Formula & Symmetry & System & Functional & Result \\
\hline
In3PAsSb & Imm2 & (010) surface, 6.5 Å film & DFT-PBEsol & mean nearest-neighbour (NN) spacing 2.622 Å; slab thickness between the outermost nuclei 5.161 Å; smallest interatomic separation 2.539 Å \\
FePdNi & Imm2 & (010) surface, 8.8 Å film & DFT-PBEsol & mean nearest-neighbour (NN) spacing 2.484 Å; slab thickness between the outermost nuclei 7.092 Å; smallest interatomic separation 2.425 Å \\
PaC2 & - & (001) film, about 9 Å thick, with Ge for the outermost C & DFT-PBEsol & mean nearest-neighbour (NN) spacing 1.986 Å; thickness excluding van der Waals radii 9.326 Å; substituent–host NN distance in the slab 2.029 Å \\
1T-platinum disulfide & P-3m1 & two-dimensional (2D) nanosheet, 2-layer slab & rev-vdW-DF2 & mean nearest-neighbour (NN) spacing 2.398 Å; thickness excluding van der Waals radii 7.473 Å; mean interlayer d-spacing 4.993 Å \\
orthorhombic Sn4Pt & Ccce & (001) surface plane, 9.6-Å-thick slab & DFT-PBEsol & mean nearest-neighbour (NN) spacing 2.685 Å; slab thickness between the outermost nuclei 8.595 Å; smallest interatomic separation 2.645 Å \\
trigonal InBNP & P3m1 & (11-20) surface plane, 5.1-Å-thick slab & DFT-PBE & mean nearest-neighbour (NN) spacing 1.746 Å; slab thickness between the outermost nuclei 3.574 Å; smallest interatomic separation 1.388 Å \\
LiGaS2 & Pna21 & (010) surface, 11.8 Å film & DFT-PBEsol & mean nearest-neighbour (NN) spacing 2.287 Å; slab thickness between the outermost nuclei 10.42 Å; smallest interatomic separation 2.151 Å \\
monoclinic Ti4CN & C2/m & (100) surface plane, 13.4-Å-thick slab & DFT-PBE & mean nearest-neighbour (NN) spacing 2.072 Å; slab thickness between the outermost nuclei 11.46 Å; smallest interatomic separation 2.024 Å \\